Calculated properties

When Bi25FeO39 (space group P1) is calculated with r²SCAN+U, the bulk over shear modulus is 1.58, the longitudinal sound speed is 3.14 km/s, the transverse sound speed is 1.84 km/s, the mean sound speed is 2.04 km/s, the Debye temperature is 239 K and the minimum lattice thermal conductivity is 0.58 W/(m K).
We ran r²SCAN on Sn2PdRh3 (space group Cmmm) and found that its volume is 15.8 Å³/atom.
We ran HSE on AlVO4-type AlPO4 (space group P-1) and found that its theoretical least direct gap is 7.86 eV and its theoretical band gap with spin-orbit coupling is 7.70 eV. Measurements on AlPO4 (phase not stated) find an optical gap of 8.1 eV.
We ran r²SCAN+U on K2FeCr2O8·2H2O (space group P-1) and found that its magnetisation is 0.20 T.
When GaCuRhZr (space group F-43m) is calculated with r²SCAN, the mean Bader basin volume (Zr) is 12.9 Å³, the mean Bader basin volume (Rh) is 19.8 Å³, the mean Bader basin volume (Cu) is 14.0 Å³ and the mean Bader basin volume (Ga) is 14.6 Å³.
We ran r²SCAN+rVV10 on PuAgRbBr6 (space group P-31c) and found that its formation energy is -1.41 eV/atom.
We ran r²SCAN on Pb3Y5 (space group P63/mcm) and found that its magnetic moment is 0.05 μB/atom.
When Bi3SbTe6 (space group P21/m) is calculated with r²SCAN+rVV10, the electron effective mass is 0.23 m_e.
We ran r²SCAN on Cd2BaLi2Ge2 (space group R-3m) and found that its nearest neighbours (Cd–Ge) is 2.70 Å, its nearest neighbours (Li–Ge) is 2.74 Å and its nearest neighbours (Ba–Ge) is 3.48 Å.
We ran r²SCAN on Ba2Mg3ZnGe4 (space group P-4m2) and found that its reflectance (450 nm) is 52 %, its reflectance (550 nm) is 42 %, its reflectance (633 nm) is 40 % and its reflectance (650 nm) is 39 %.
When PbAgAsTe3 (space group P21/m) is calculated with r²SCAN+rVV10, the mean Bader charge (Ag) is 0.09 e, the mean Bader charge (Pb) is 0.74 e, the mean Bader charge (As) is 0.21 e and the mean Bader charge (Te) is -0.35 e.
When HfZr2Pd9 (space group P4/mmm) is calculated with r²SCAN, the states at the Fermi level is 0.26 per eV per atom.
We ran HSE on PaCaLi2Se4 (space group I-4m2) and found that its theoretical band gap is 2.01 eV.
We ran r²SCAN shifted to the HSE06 gap on IrAsS (space group Pca21) and found that its refractive index at long wavelengths is 3.51, its electronic permittivity is 12.3, its refractive index at 589 nm is 3.86, its birefringence at long wavelengths is 0.006, its birefringence at 589 nm is 0.009 and its onset of direct absorption at 1 per μm is 3.06 eV.
We ran r²SCAN+rVV10 on Bi3In4Ca2 (space group C2/m) and found that its band centre from the Fermi level (filled shells, Bi 6p) is -2.56 eV.
We ran r²SCAN on Fe3Co4Zn (space group P4/mmm) and found that its interband ε2 (0.5 eV) is 20, its interband ε2 (0.75 eV) is 9.2, its interband ε2 (1 eV) is 15, its interband ε2 (1.25 eV) is 26, its interband ε2 (1.5 eV) is 30 and its interband ε2 (2 eV) is 24.
We ran r²SCAN on Tl3Pr (space group Pm-3m) and found that its electrons per atom (filled shells, Pr 5d) is 2.3, its band centre from the Fermi level (filled shells, Pr 5d) is -1.94 eV, its electrons per atom (filled shells, Tl 6s) is 1.4, its band centre from the Fermi level (filled shells, Tl 6s) is -6.20 eV, its electrons per atom (filled shells, Tl 6p) is 1.7 and its band centre from the Fermi level (filled shells, Tl 6p) is -2.49 eV.
We ran r²SCAN+rVV10 on PuCuNaTe3 (space group Cmcm) and found that its quadrupole coupling size (Cu) is 1.64 MHz and its highest NQR line (Cu) is 0.837 MHz.
When AlNi6Mn (space group P4/mmm) is calculated with r²SCAN, the colour CIELAB (L*) is 84, the colour CIELAB (a*) is -1, the colour CIELAB (b*) is 1 and the colour CIELAB (C*) is 1.
When Na6H5Cl (space group C2/m) is calculated with r²SCAN, the mean Bader charge (Na) is 0.84 e, the mean Bader charge (H) is -0.82 e and the mean Bader charge (Cl) is -0.92 e.
We ran r²SCAN on RhMn2Ta3 (space group P4/mmm) and found that its states at the Fermi level per eV per atom of its element (Ta 5d) is 0.57, its states at the Fermi level per eV per atom of its element (Mn 3d) is 0.40 and its states at the Fermi level per eV per atom of its element (Rh 4d) is 0.61.
When RhGdI (space group P-3m1) is calculated with r²SCAN+rVV10, the electrons per atom (filled shells, I 5p) is 5.3 and the band centre from the Fermi level (filled shells, I 5p) is -3.53 eV.
We ran r²SCAN on CuPdNiLa2 (space group P21/m) and found that its elastic constant (C11) is 83.5 GPa, its elastic constant (C12) is 46.5 GPa, its elastic constant (C13) is 35.3 GPa, its elastic constant (C22) is 78.6 GPa, its elastic constant (C23) is 56.6 GPa and its elastic constant (C33) is 76.2 GPa.
We ran HSE on C10H5Cl2NO2 (space group P-1) and found that its theoretical band gap is 3.70 eV.
We ran r²SCAN on LaNiZn2 (space group Cmcm) and found that its mean Bader charge (La) is 1.31 e, its mean Bader charge (Ni) is -0.71 e and its mean Bader charge (Zn) is -0.30 e.
When RhNbP (space group Pnma) is calculated with r²SCAN, the mean Bader basin volume (Nb) is 13.2 Å³, the mean Bader basin volume (Rh) is 15.0 Å³ and the mean Bader basin volume (P) is 14.3 Å³.
When VHfSi (space group P4/nmm) is calculated with r²SCAN (remark: metallic, and in good metals electrons carry most of the heat), the electronic thermal conductivity by Wiedemann Franz at 300 K is 48 W/(m K), the bulk over shear modulus is 2.15, the longitudinal sound speed is 5.56 km/s, the transverse sound speed is 2.98 km/s, the mean sound speed is 3.32 km/s, the Debye temperature is 394 K and the minimum lattice thermal conductivity is 1.0 W/(m K).
We ran r²SCAN on Au11Mg (space group Cmmm) and found that its permittivity at 633 nm (ε1) is -13 and its permittivity at 633 nm (ε2) is 3.2.
We ran r²SCAN on Ag4Mg2ScLa (space group R-3m) and found that its nearest neighbours (Sc–Ag) is 2.76 Å, its nearest neighbours (Mg–Ag) is 2.90 Å and its nearest neighbours (La–Ag) is 3.18 Å.
When C6H8ClNO3 (space group P21/c) is calculated with r²SCAN + SOC, the valence spin splitting is 0.00 meV, the valence spin splitting coefficient α is 0.00 eV Å, the conduction spin splitting is 0.00 meV and the conduction spin splitting coefficient α is 0.00 eV Å.
We ran r²SCAN on Rh4AsP (space group R-3m) and found that its interband ε2 (0.5 eV) is 27, its interband ε2 (0.75 eV) is 14, its interband ε2 (1 eV) is 14, its interband ε2 (1.25 eV) is 15, its interband ε2 (1.5 eV) is 14 and its interband ε2 (2 eV) is 16.
We ran r²SCAN on Zn8AuZr3 (space group R3m) and found that its states at the Fermi level per eV per atom of its element (Zr 4d) is 1.29, its states at the Fermi level per eV per atom of its element (Au 5d) is 0.16 and its states at the Fermi level per eV per atom of its element (Zn 3d) is 0.013.